With PBEsol ΔSCF on r²SCAN+rVV10 geometries, we obtain for the germanium (100) surface (2×1) whose dimers each carry one hydrogen atom and one SH group, with all the groups on the same side of the row (remark: its lab check passed, but had no case like this; a 3p hole stands in for the 3d one) an interior Ge 3d5/2 BE (depth ≈ 6 Å, vs. E_vac, one-point calibration to experiment) of 34.18 eV.